formula & system & theory & remark & result \\
\hline
SiHCl2 adsorbed on Ni-terminated δ-Ni2Si(100) (axes b < a < c) precovered with 22.9 Ni per nm² & 1.05 nm² of surface per periodic cell & optB88-vdW//rev-vdW-DF2 & the same calculation in rev-vdW-DF2 missed its lab check on clean surfaces & formation energy taking HCl(g), SiH4(g) and H2(g) as reference states -4.00 eV; coverage-induced change in adsorption energy from the clean surface (positive if weaker) -0.76 eV \\
diffusion of the interstitial O along the coincidence interface of RuAl(110) with Ti-terminated TiN(111) & matched at 13:21 surface cells, rotated by 11.3°, TiN strained by 1.7% and -1.2% & GGA-PBEsol & the same calculation in r2SCAN missed its lab check; an idealized interface & migration barrier along [001] 1.51 eV; migration barrier along [1-10] 1.57 eV; minimum migration barrier over directions, relative to the bulk value 0.13 eV; migration barrier in the easiest direction minus the bulk's, plus the segregation energy -2.20 eV \\
precursor complex in the gas-phase ligand metathesis of WO(CH3)2F2 with Al(CH3)3 giving WO(CH3)3F and Al(CH3)2F & spin singlet & ωB97X-D3(BJ) & - & W–F distance (bond broken in the reaction) 1.85 angstrom; tungsten-fluorine bond order from Mayer analysis for the bond that the reaction breaks 1.06; Al–C distance (bond broken in the reaction) 1.98 angstrom; aluminum-carbon bond order from Mayer analysis for the bond that the reaction breaks 0.96; W–C distance (bond formed in the reaction) 3.55 angstrom; Mayer bond index of the W-C bond that the reaction creates 0.07 \\
(101)-oriented alpha-cristobalite SiO2 with 4.9 Q3 Si-OH surface sites per nm² & band of the O-H stretch of hydrogen-bonded OH bonded to Hf and Si (one mode per cell) at the reacting site before the step O-HfI3* + H2S → O-HfI2(SH)* + HI (earlier: HfI4 binds at O-H and loses I as HI), cell covering 1.6 square nanometres & r2SCAN+rVV10 & such values missed their lab check in r2SCAN+rVV10; rough for a hydrogen-bonded group & Morse estimate of the anharmonic vibrational wave number 3273 cm-1 \\
amorphous In-Zn-O with In:Zn = 2:1 & In atom (neighbours O at 2.07, 2.16, 2.18, 2.20, 2.27 and 2.45 Å; nearest metal In at 3.12 Å), defect-free, melt-quenched sample 3 & HSE06 ΔSCF on r2SCAN geometries & not checked against measurements; a learned potential made the glass & In 3d binding energy relative to the average for indium in the defect-free film -0.34 eV \\
interstitial O atom near the interface of Al2O3 with Al0.25Ga0.75N(0001) & 5.9 Å into the Al0.25Ga0.75N from interface 1, the Ga face, (0001), of Al0.25Ga0.75N against Al2O3, bonded to 1 Al + 3 Ga at charge +2, bonded to 1 Al + 2 Ga at charge -2 & HSE & one site in one model; its depth differs with its charge; this method missed its lab check & disproportionation energy U_eff for 2 D^q → D^(q+1) + D^(q−1), q = -1 -1.06 eV \\
InGaZnO4 glass & reaction Zn-O + H2S → Zn-SH + H-O of one molecule with one Zn-O bond, at one 1.97 Å bond picked for a low transition state and for a low product, with the attacked Zn bonded to 4 O, and the leaving O to 2 Zn and 2 In at angles of 84°, 113° and 166° to the bond & transition-state theory on r2SCAN+rVV10 & not checked against measurements; a learned potential made the glass; other bonds change too; includes the molecule's move from another atom, where it may react more easily; the attacked bond doesn't fully break; no tunnelling or back reaction & common logarithm of the preexponential factor A in s⁻¹ (T = 25 °C, zero-point contribution included) 14.0; common logarithm of the preexponential factor A in s⁻¹ (T = 400 °C, zero-point contribution included) 13.3; common logarithm of the preexponential factor A in s⁻¹ (T = 900 °C, zero-point contribution included) 13.1 \\
Y atom adsorbed on the surface of a freestanding 1T-PtSe2 monolayer & - & HSE & - & lowest-energy charge state for a mid-gap Fermi level 0.00 e; highest stable charge state 1 e; lower limit of the stable charge-state range -1 e \\
amorphous In-Ga-Zn oxide (In:Ga:Zn = 4:2:3) & O atom (bonded to 3 In and 1 Ga; to 2 In and 1 Ga without the defect; 3.74 Å from the defect) at an O vacancy holding one H (charge -1; as H on metal; the missing O was bonded to 2 In and 1 Ga; nearest metals In at 1.8 Å, In at 1.8 Å, Ga at 2.1 Å, In at 3.1 Å and Ga at 3.2 Å) & LAK on r2SCAN geometries & such values missed their lab check; a learned potential made the glass; it may ionize in a larger cell; metals trap two of the electrons, and in HSE06 such forms are almost never as stable as charge +1 & ¹⁷O C_Q 3.83 MHz \\
reaction 1/4 [CuCl]4(g) + 1/4 B2H6(g) → Cu(s) + 1/2 BHCl2(g) + 1/2 H2(g) & - & CCSD(T) with measured sublimation enthalpies & - & reaction enthalpy at 298 K -0.19 eV \\
amorphous Ni60Nb40 with one added Zn atom & initially placed in the largest voids and relaxed, averaged over sites & RPBE on r2SCAN geometries & not checked against measurements; a learned potential made the glass & incorporation energy with respect to bulk Zn 0.51 eV; solution energy at the saddle point of the lowest-barrier hop, relative to bulk Zn 1.68 eV \\
a single Ir adatom on monolayer MoS2 under 1.5% of biaxial tension & - & r2SCAN+rVV10 & - & adatom–S bond length (shortest) at the most stable site 2.22 angstrom; perpendicular height over the clean surface's highest atom, in the most favorable site 1.12 angstrom; atoms-in-molecules (AIM) charge at the lowest-energy site 0.20 e; absolute value of the Hirshfeld-projected spin moment on the adatom, most stable site 0.59 μ_B \\